DFT results

According to r2SCAN+rVV10, platinum(II) iodide (No. 92) has a mean atomic volume of 32.5 Å^3/atom.

At the DD-r2SCANH with spin-orbit coupling level, MgTeO3·6H2O (No. 146) shows a computed bandgap energy of 7.78 eV.